DFT results

According to Stillinger-Weber (force field), ordered ZnS0.5Se0.5 (space group Cm, #8) has an average volume per atom of 21.4 Å³/atom.

According to MACE-MPA-0 (machine-learned potential), MgMnCoPt (space group F-43m, #216) (constrained to the MgMnRhPt lattice) has a polycrystalline longitudinal sound velocity of 4.106 km s⁻¹, a transverse acoustic velocity v_T in polycrystalline form of 2.047 km s⁻¹ and a Debye temperature derived from elastic moduli of 278.1 K.